Computed values

We ran vdW-DF-cx on Al2Cl3F3 in Fmmm and found that its calculated band gap is 2.11 eV. When hexagonal diamond tin(0001) surface (3.8 Å film, hydrogen-capped) is calculated with r2SCAN+SOC, the calculated band gap is 0.72 eV. When bulk Sn (α, Fd-3m) is measured, the band gap is 0.0 eV (0 K). When BeGeAs2(11-20) surface in R3m (7.6 Å film) is calculated with PBEsol, the calculated band gap is 0.20 eV. We ran PBE on SbPbAsO6 in P312 and found that its calculated band gap is 1.91 eV. We ran HSE06@PBE on ZnCdSn4O6 in Cm and found that its calculated band gap is 1.67 eV. When Al2NP(11-20) surface in R3m (5.2 Å film) is calculated with HSE06, the calculated band gap is 1.69 eV. We ran GW (G0W0 from PBEsol) on Nb2Co2SnPb in P-4m2 and found that its calculated band gap is 0.91 eV. When HfTiS4(010) surface in Pc (6.2 Å film) is calculated with PBE, the calculated band gap is 1.27 eV.